- ordered In0.5Al0.5P (P-4m2), Pb_In center, dopant-favourable growth limit, (Δμ_Pb, Δμ_In) = (-0.04, -0.7) eV with respect to the elements: r2SCAN with HSE06 band edges (remark: not checked against measurements) formation energy E_f of the defect with charge +1 for a Fermi level at the top of the valence band -0.22 eV, formation energy E_f of the defect with charge 0 for a Fermi level at the top of the valence band 1.21 eV, formation energy E_f of the defect with charge -1 for a Fermi level at the top of the valence band 3.06 eV, formation energy (EF = Eg/2) 0.91 eV
- wurtzite AlN, Ge_Al-S_N pair, charge +1, spin 1/2, about Cs symmetry, nucleus: Al with 4 N at 1.88 to 1.90 Å, 4.92 Å from the atom with the most spin, mean of 2 alike: DD-PBE0 on HSE06 geometries (remark: this charge is never the stable one) quadrupole coupling constant CQ(²⁷Al) 1.75 MHz, spin-up minus spin-down electron count in the atom's Voronoi cell 0.005 electrons
- C54 TiSi2 with Ta substituted on Ti sites at the (131) twin boundary, area per solute 0.73 nm², axis convention a < b < c: r2SCAN meta-GGA (remark: not checked against measurements) E_seg,min (from a substitutional site in bulk TiSi2, negative if bound) 0.07 eV
- a-Ga-Zn-O (cation ratio Ga:Zn = 2:1), Ga atom (bonded to 4 O; 3.07 Å from the defect) at interstitial H (charge +1; as a hydroxyl; nearest metals Ga at 2.5 Å, Ga at 2.6 Å, Ga at 2.7 Å, Zn at 2.9 Å and Ga at 2.9 Å): r2SCAN meta-GGA (remark: such values missed their lab check; a learned potential made the glass; includes a lasting rearrangement of the glass; the sign means little, as η is near 1) gallium-71 quadrupolar coupling C_Q 9.8 MHz, ηQ 0.96
- zinc-blende GaP (F-43m), Zn_Ga-Zn_Ga pair, charge -1, spin 1/2, about C2v symmetry, nucleus: Ga with 4 P at 2.36 to 2.38 Å, 5.91 Å from the atom with the most spin, mean of 2 alike: DD-PBE0 on HSE06 geometries (remark: probably depends on the cell's size; rough, as it's sensitive to the k-mesh; the isotropic part lacks core polarization) A_iso(⁶⁹Ga) -11.0 MHz, b(⁶⁹Ga) (axial hf term, A∥ = a + 2b) 4.02 MHz
- β-Ga2O3 (C2/m), Mo_Ga center, charge +2, spin 1/2, on the Ga site with 6 O at a mean 2.00 Å, about Cs symmetry, nucleus: O with 3 Ga at 1.91 to 2.11 Å and 1 Mo at 2.09 Å, 2.09 Å from the atom with the most spin, mean of 2 alike: PBEsol on HSE06 geometries ¹⁷O isotropic hyperfine coupling constant -0.05 MHz, anisotropic part b of the ¹⁷O hyperfine interaction (A∥ = a_iso + 2b) -3.41 MHz, e²qQ/h for ¹⁷O -2.13 MHz, spin-up minus spin-down electron count in the atom's Voronoi cell 0.032 electrons
- an N vacancy with added 2 H near the interface of Si3N4 on the polar faces of GaN, 6.0 Å into the GaN from interface 2, the N face, (000-1), of GaN against Si3N4: HSE06 hybrid DFT (remark: one site in one model; its depth differs with its charge) net spin magnetic moment in charge state +3 0.00 μ_B
- M-phase (P21/c) Hf0.5Zr0.5O2 (111) film with 6 layers of metal ions and vacuum on both sides, Hf and Zr on alternating planes, bare faces, 2 Gd_Hf + 1 V_O in each 49 Å² cell, dopants at the film centre: r2SCAN+rVV10 (remark: not checked against measurements; the k-mesh can miss a band edge; 4f levels left out) ionisation energy on the higher-vacuum-level side 7.12 eV, ionisation energy I measured to the lower of the slab's two vacuum levels 6.89 eV, higher-vacuum-level-side electron affinity 3.09 eV, E_vac − E_CBM on the side where the vacuum level is lower 2.86 eV, calculated E_gap (counting any surface states) 4.03 eV
- the reaction WO2Cl2(g) + 3/8 (CH3)2NNH2(g) → W(s) + 3/4 CO2(g) + 3/8 N2(g) + 2 HCl(g) + 1/2 H2O(g): ωB97M(2) with measured sublimation enthalpies (remark: the same calculation in ωB97M-V missed its lab check) ΔH_rxn(298 K) 1.19 eV
- β-Si3N4, Al_Si-Si_N pair, most stable geometry for each charge state: DD-r2SCAN (remark: not checked against measurements) relaxation volume in charge state +2 with the Fermi level at the valence band maximum 9.4 Å³, relaxation volume for q = +2, EF at the CBM 13.9 Å³, dΔE_f/dε for (001) in-plane biaxial strain (positive in tension), q = +2, εF = 0 at the VBM -386 meV/%, lowest slope of formation energy vs. tensile strain among defect orientations, uniaxial stress along [100], charge +2, Fermi level at the valence band maximum -264 meV/%, max. dE_f/dε over orientations (uniaxial stress ∥ [100], tensile ε > 0, q = +2, EF = E_VBM) 93 meV/%
- vitreous InGaZnO4, reaction Zn-O + CH3OH → Zn-OCH3 + H-O of one molecule with one Zn-O bond, at one 1.99 Å bond picked for a low product, with the attacked Zn bonded to 5 O, and the leaving O to 1 Ga, 2 Zn and 1 In at angles of 88°, 104° and 137° to the bond, before the molecule comes: r2SCAN+rVV10 (remark: a learned potential made the glass) partial charge of the attacked zinc from Bader analysis 1.31 e, partial charge (Bader) on the leaving O -1.28 e
- α-Al2O3 (R-3c), Cl on O's site next to Ga on Al's site, charge 0, spin 1/2, about C1 symmetry, nucleus: Al with 5 O at 1.78 to 2.00 Å and 1 Cl at 2.13 Å, 4.18 Å from the atom with the most spin: HSE06 hybrid DFT (remark: this charge is never the stable one; the isotropic part lacks core polarization) ²⁷Al isotropic hyperfine coupling constant 11.8 MHz, ²⁷Al anisotropic hyperfine constant b (A∥ = a + 2b) 0.66 MHz